Calculated properties

Task: estimate the DFT (PBEsol) result for a single Co adatom on Ti(0001) under 1.5% of biaxial tension (remark: the adatom is metastable, as it's lower once it enters or rearranges the surface; functionals disagree on its spin).
Answer: distance to the nearest Ti atom (at its lowest site) 2.26 Å, height above the clean surface's outermost atom (at its lowest site) 1.50 Å and magnitude of its Hirshfeld spin moment (at its lowest site) 0.01 μB